First-principles data

Formula  Symmetry  System  Functional  Remark  Result
Sc2InAlN4  P4/mmm  -  r2SCAN+D3(BJ)-ATM  -  orientationally averaged effective hole mass (harmonic average) 0.342 m_0
hexagonal La2O3  P-3m1, #164  -  HISS  doubtful  orientationally averaged effective hole mass (harmonic average) 1.581 m_0
ZrSnSe4  P21/m  sheet, 1 layer  TASK  -  orientationally averaged effective hole mass (harmonic average) 0.320 m_0
rhombohedral AcGaF6  R-3m, #166  -  GGA-PBEsol  doubtful  orientationally averaged effective hole mass (harmonic average) 2.609 m_0
rhombohedral Sr2AuN  R3m, #160  -  r²SCAN  -  orientationally averaged effective hole mass (harmonic average) 2.957 m_0
rhombohedral CaGa2B2O7  R-3c, #167  -  BEEF-vdW  doubtful  orientationally averaged effective hole mass (harmonic average) 8.082 m_0
monoclinic Mg12S10TeSe  C2, #5  -  HSE06  doubtful  orientationally averaged effective hole mass (harmonic average) 0.932 m_0
cubic ordered Cs0.75Rb0.25PbBr3  Im-3m, #229  -  r²SCAN  -  orientationally averaged effective hole mass (harmonic average) 0.175 m_0
monoclinic Ti2HgBr4  C2/m, #12  -  r²SCAN  doubtful: the gap is so narrow that the bands may be inverted  orientationally averaged effective hole mass (harmonic average) 1.567 m_0
orthorhombic ordered GeS0.5Se0.5  Pmc21, #26  two-dimensional (2D) nanosheet, 3-layer-thick film  rev-vdW-DF2  -  orientationally averaged effective hole mass (harmonic average) 0.426 m_0
tetragonal CaMg2CdTe2Se2  I4/mmm, #139  -  LDA  -  orientationally averaged effective hole mass (harmonic average) 0.647 m_0; polycrystalline shear modulus in the Voigt-Reuss-Hill approximation 33.03 GPa; Young's modulus (Voigt–Reuss–Hill average) 83.54 GPa; c11 114.0 GPa; c12 30.86 GPa; c13 31.90 GPa
Cs3RbTl2Cl10  Pmm2  -  r²SCAN  doubtful  orientationally averaged effective hole mass (harmonic average) 2.146 m_0
monoclinic ordered Zn0.25Cd0.75SiAs2  C2, #5  -  r²SCAN  -  orientationally averaged effective hole mass (harmonic average) 0.177 m_0; ΔH_mix relative to ZnSiAs2 (I-42d) and CdSiAs2 (I-42d) 9.857 meV per atom
Sr4Zn2N2AsP  Pm  -  r²SCAN  -  orientationally averaged effective hole mass (harmonic average) 0.281 m_0; ΔH_mix relative to Sr2ZnNAs (P21/m) and Sr2ZnNP (P21/m) 1.711 meV per atom
monoclinic Sb6S3Se2Te4  Cm, #8  -  r2SCAN+rVV10  -  orientationally averaged effective hole mass (harmonic average) 0.232 m_0
tetragonal CaMgAgGaSe4  I-4, #82  -  HSE06  -  orientationally averaged effective hole mass (harmonic average) 1.927 m_0; polycrystalline shear modulus in the Voigt-Reuss-Hill approximation 11.59 GPa; Young's modulus (Voigt–Reuss–Hill average) 32.03 GPa; ΔH_mix relative to Mg2AgGaSe4 (I-42m) and Ca2AgGaSe4 (I-42m) -1.745 meV per atom; ν_VRH 0.382; vL (polycrystal) 3.824 km s⁻¹
zircon ScVO4  -  -  GGA-PBEsol  -  orientationally averaged effective hole mass (harmonic average) 3.671 m_0; polycrystalline shear modulus in the Voigt-Reuss-Hill approximation 45.69 GPa; Young's modulus (Voigt–Reuss–Hill average) 125.2 GPa; c11 269.7 GPa; c12 86.53 GPa; c13 109.3 GPa
monoclinic ordered Mg0.8Zn0.2S0.8Te0.1Se0.1  Cm, #8  -  r²SCAN  -  orientationally averaged effective hole mass (harmonic average) 0.392 m_0; ΔH_mix relative to Mg4ZnS4Se (R3m) and Mg4ZnS4Te (R3m) 0.370 meV per atom
rhombohedral CsRb2Ag3P2  R-3m, #166  -  TM  -  orientationally averaged effective hole mass (harmonic average) 0.544 m_0
rhombohedral GaAl3BAs5  R3m, #160  -  LDA  doubtful: the gap is so narrow that the bands may be inverted  orientationally averaged effective hole mass (harmonic average) 0.121 m_0
Sb4SiSe2S6  R3m  -  r²SCAN  -  orientationally averaged effective hole mass (harmonic average) 0.664 m_0; optical transition energy (median) 3.759 eV; ΔH_mix relative to Sb4SiSe8 (F-43m) and Sb4SiS8 (F-43m) 2.404 meV per atom
monoclinic ordered Ti0.25Hf0.75Se2  P2/m, #10  -  r2SCAN-L  doubtful: the gap is so narrow that the bands may be inverted  orientationally averaged effective hole mass (harmonic average) 0.233 m_0
monoclinic ordered BeSiAs1.5P0.5  C2, #5  -  GAM  -  orientationally averaged effective hole mass (harmonic average) 0.261 m_0; polycrystalline shear modulus in the Voigt-Reuss-Hill approximation 63.37 GPa; Young's modulus (Voigt–Reuss–Hill average) 149.2 GPa; ω_max(Γ) of the simulation cell 544.5 cm^-1; ΔH_mix relative to BeSiP2 (I-42d) and BeSiAs2 (I-42d) 6.796 meV per atom; ν_VRH 0.177
Sn2HfZrS6  Pmc21  -  GGA-PBEsol  -  orientationally averaged effective hole mass (harmonic average) 0.601 m_0; ΔH_mix relative to SnZrS3 (Pnma) and SnHfS3 (Pnma) 0.129 meV per atom